Computed values

Zr$_{2}$Pd$_{2}$Zn$_{3}$ (space group No. 12) | r2SCAN | magnitude of the Pd quadrupole coupling constant 83.8 MHz | max. NQR freq. (Pd) 22.5 MHz
BaZnMo$_{2}$O$_{8}$ (space group No. 164) | r2SCAN | hydrostatic pressure coefficient of the energy gap -6.9 meV/GPa | theoretical hydrostatic deformation potential of the gap (dE_g/dlnV) 0.43 eV | theoretical volume deformation potential of the minimum direct band gap 0.58 eV | hydrostatic bulk modulus 62.8 GPa